Compound  Space group  System  Method  Remark  Result  expt.
2H-ScCuO2  P63/mmc  +1.6% biaxial strain in the (0001) plane, other dimensions held  GLLB-SC  -  calculated energy gap 4.32 eV  unstrained ScCuO2 (phase not stated): band gap 3.5 eV
L10 PtPd  P4/mmm  -  PBEsol  -  near-Fermi-level density of states (DOS, window half-width ≈ 0.2 eV) 1.816 states/eV per atom  -
ZrN  P63/mmc  -0.8% biaxial strain in the (0001) plane  WC  -  near-Fermi-level density of states (DOS, window half-width ≈ 0.2 eV) 0.271 states/eV per atom  -
trigonal InGa2SbAs2  No. 156  -  PBE  doubtful  near-Fermi-level density of states (DOS, window half-width ≈ 0.2 eV) 0.026 states/eV per atom  -
SnGe2N4  Imma  +2% biaxial strain in the (001) plane, other dimensions held  PBEsol  -  calculated energy gap 0.33 eV  -
Cd3TeO6  P21/c  +2% biaxial strain in the (001) plane, other dimensions held  PBEsol  -  orientationally averaged effective hole mass (harmonic average) 1.514 mₑ; mean in-plane stress (negative in compression) 5.821 GPa  -
cubic MgPd3  No. 221  in the MgAg3 lattice  PBE+SOC  -  near-Fermi-level density of states (DOS, window half-width ≈ 0.2 eV) 1.005 states/eV per atom  -
cubic aluminum nitride  No. 225  -  HSE06  -  calculated energy gap 5.97 eV  AlN (wurtzite, P63mc): band gap 6.2 eV (300 K, direct)
GeSi2O6  C2  +1.5% uniaxial strain along [010]  PET-OMat-S (machine-learned potential)  -  volume 13.8 Å^3/atom  -
In3GaP3As  R3m  +2% biaxial strain in the (0001) plane  GFN1-xTB (tight binding)  -  volume 26.2 Å^3/atom  -
rhombohedral PbCd3Se4  No. 160  -  revTPSS  -  calculated energy gap 1.17 eV  -
orthorhombic Ga3AlAs4  No. 38  applied [100]–[010] shear of +2.25%  MACE-MPA-0 (machine-learned potential)  without LO-TO splitting  highest optical phonon frequency at Γ 332 cm⁻¹  -